When a surface F atom (bonded to 3 Zn; 1.2 Å below the adsorbate-free surface's top heavy atom; one of 2 alike) beside reacted HBr (split into Br (on Zn) and H (on O)) on fluorinated wurtzite ZnO(101̄0) (F coverage 11.9 nm⁻²) (at a coverage of 0.75/nm²) is calculated with r2SCAN on r2SCAN+rVV10 geometries (remark: the surface is metastable, as it has a lower form; other products may be lower), the ground-state QTAIM charge of F is -0.76 e, the net Bader charge of the core-ionized fluorine atom, core-hole charge included is -0.05 e and the range (max − min) of F 1s shifts over like atoms in the initial-state approximation is 0.32 eV.
When an F atom (in F5W; bonded to W; F-W 1.88 Å) of the adsorbed product of the step S-H* + WF6 → S-WF5* + HF on zinc-blende ZnS(110) at 1 ML H₂S (one per top Zn), a third of it split into SH and H (at a coverage of 0.82/nm²) is calculated with r2SCAN on r2SCAN+rVV10 geometries (remark: the surface is metastable, as it has a lower form; the product may have lower forms; less sure, as electrons probably drifted into a level that the hole pulls down), the net Bader charge of the core-ionized fluorine atom, core-hole charge included is 0.05 e and the screening electrons gained by the adsorbate with the core hole (Bader count, which overstates charge transfer) is 0.53.
When an F atom (bonded to Zr of the surface) of reacted CF2 (split into CHFO (with OH from the slab, on Zr) and F (on Zr)) on hydroxyl-covered monoclinic ZrO₂(1̄11) with a bridging OH density of 4.5 × 10¹⁴ cm⁻² (at a coverage of 0.75/nm²) is calculated with r2SCAN on r2SCAN+rVV10 geometries (remark: other products may be lower), the ground-state QTAIM charge of F is -0.75 e, the net Bader charge of the core-ionized fluorine atom, core-hole charge included is 0.00 e and the screening electrons gained by the adsorbate with the core hole (Bader count, which overstates charge transfer) is 0.27.
When an F atom (bonded to C, and to Al of the surface) of intact adsorbed hexafluorobutadiene on amorphous Al2O3 with 7.2 F per nm² (coverage 0.90 per nm²) is calculated with r2SCAN on r2SCAN+rVV10 geometries (remark: one small patch, and a learned potential made the glass; the surface is metastable, as it has a lower form), the ground-state QTAIM charge of F is -0.69 e, the net Bader charge of the core-ionized fluorine atom, core-hole charge included is 0.01 e and the screening electrons gained by the adsorbate with the core hole (Bader count, which overstates charge transfer) is 0.08.